With r2SCAN meta-GGA, we obtain for a vacant Si site on the Si-terminated (010) facet of TiSi2 in the C49 structure (ideal cut, lowest-energy termination) (remark: not checked against measurements; this ideal face wouldn't be stable in equilibrium) a Vineyard attempt frequency along [100] of 41 THz and a ν_imag at the saddle point (magnitude), along [100] of 3.6 THz.
With r2SCAN meta-GGA, we obtain for the Mo atom adsorbed on the (110) surface of bcc Mo (ideal cut) (remark: not checked against measurements) a Vineyard attempt frequency along [001] of 3.1 THz and a ν_imag at the saddle point (magnitude), along [001] of 2.0 THz.
With r2SCAN meta-GGA, we obtain for the Al adatom on the Al/Cu-terminated (20-1) surface of C2/m CuAl (ideal cut, cell with β = 125°) (remark: not checked against measurements; another, rearranged cut of this plane is lower; this ideal face wouldn't be stable in equilibrium) a Vineyard attempt frequency along [0-10] of 11 THz and a ν_imag at the saddle point (magnitude), along [0-10] of 1.8 THz.